In the lab, AlSb (F-43m) shows a formation enthalpy of -50.2 kJ/mol, or -0.26 eV/atom (cubic, 298 K). With OFR2, we obtain for AlSb (F-43m) an E$_f$ of -0.22 eV/atom.